Calculated properties

- the gas-phase dissociation Y(iPr-fmd)2 → Y(iPr-fmd) + iPr-fmd, iPr-fmd: N,N'-diisopropylformamidinato: PBE0-D3(BJ)//ωB97X-D3(BJ) (remark: not checked against measurements) BDE at 0 K 4.77 eV
- gas-phase dissociation AlEt → Al + C2H5: PBE0-D3(BJ)//ωB97X-D3(BJ) (remark: not checked against measurements) BDE at 0 K 2.63 eV
- gas-phase dissociation Zn(nPr) → Zn + nPr: ωB97M-V//ωB97X-D3(BJ) (remark: not checked against measurements) BDE at 0 K 0.46 eV
- gas-phase dissociation GeMe3(OSiH3) → GeMe2(OSiH3) + CH3: ωB97M-V//ωB97X-D3(BJ) (remark: not checked against measurements) BDE at 0 K 3.44 eV
- vapor-phase elimination of atomic Cl from AlCl(AsH3) to give Al(AsH3): r2SCAN-D4//ωB97X-D3(BJ) (remark: not checked against measurements) BDE at 0 K 4.91 eV
- the gas-phase dissociation BeCl → Be + Cl: CCSD(T)//ωB97X-D3(BJ) (remark: not checked against measurements) BDE at 0 K 3.84 eV
- the gas-phase dissociation ReO3(OMe) → ReO3 + OCH3: ωB97M-V//ωB97X-D3(BJ) (remark: not checked against measurements) BDE at 0 K 4.07 eV
- reaction NbF$_{3}$Cl$_{2}$(g) → NbF$_{2}$Cl$_{2}$(g) + F(g): PBE0-D3(BJ)//ωB97X-D3(BJ) (remark: not checked against measurements) BDE at 0 K 4.74 eV
- the gas-phase dissociation GaMe(OSiH3) → Ga(OSiH3) + CH3: B2GP-PLYP-D3(BJ)//ωB97X-D3(BJ) (remark: not checked against measurements) BDE at 0 K 0.75 eV
- reaction HfFCl(g) → HfF(g) + Cl(g): B2GP-PLYP-D3(BJ)//ωB97X-D3(BJ) (remark: not checked against measurements) BDE at 0 K 5.06 eV
- gas-phase dissociation SiHMe(OEt)2 → SiH(OEt)2 + CH3: PBE0-D3(BJ)//ωB97X-D3(BJ) (remark: not checked against measurements) BDE at 0 K 3.89 eV
- gas-phase dissociation AlMe(SH) → AlMe + SH: ωB97M-V//ωB97X-D3(BJ) (remark: not checked against measurements) BDE at 0 K 2.44 eV
- gas-phase dissociation GaH(NMe2)2 → GaH(NMe2) + NMe2: B2GP-PLYP-D3(BJ)//ωB97X-D3(BJ) (remark: not checked against measurements) BDE at 0 K 3.25 eV
- reaction FeF(CO)$_{4}$(g) → Fe(CO)$_{4}$(g) + F(g): PBE0-D3(BJ)//ωB97X-D3(BJ) (remark: not checked against measurements; a ground state's spin is unsure) BDE at 0 K 3.65 eV
- gas-phase dissociation AsHPh → AsH + Ph: PBE0-D3(BJ)//ωB97X-D3(BJ) (remark: not checked against measurements) BDE at 0 K 3.08 eV
- the gas-phase dissociation NiI → Ni + I: r2SCAN-D4//ωB97X-D3(BJ) (remark: not checked against measurements; includes a large, rough spin-orbit shift; an electronic state is unsure) BDE at 0 K 2.81 eV